1. TaMoN2 [P3m1], neutral Mo vacancy (site 1 of 2), 32-atom host supercell: DFT (PBEsol) density of states within about 0.4 eV of the Fermi energy 0.334 states/eV per atom